- Co6BSi2 (P-62m), neutral cobalt-on-silicon antisite, 27-atom cell: PBEsol+DMFT largest persistent d-electron local moment in the paramagnet 0.574 Bohr magnetons, max. instantaneous d moment 1.546 Bohr magnetons
- MnPd12Sb3 (P4/mmm), neutral Pd vacancy (site 2 of 5), 32-atom cell: PBEsol+DMFT largest persistent d-electron local moment in the paramagnet 4.083 Bohr magnetons, max. instantaneous d moment 4.154 Bohr magnetons
- Li2MnBr5 (Cm), Cd substituting for Mn, 1 in 4: PBEsol+DMFT largest persistent d-electron local moment in the paramagnet 4.201 Bohr magnetons, max. instantaneous d moment 4.288 Bohr magnetons
- Rh2NiSn (Fm-3m), Pd substituting for Rh, 1 in 16: PBEsol+DMFT largest persistent d-electron local moment in the paramagnet 0.751 Bohr magnetons, max. instantaneous d moment 1.152 Bohr magnetons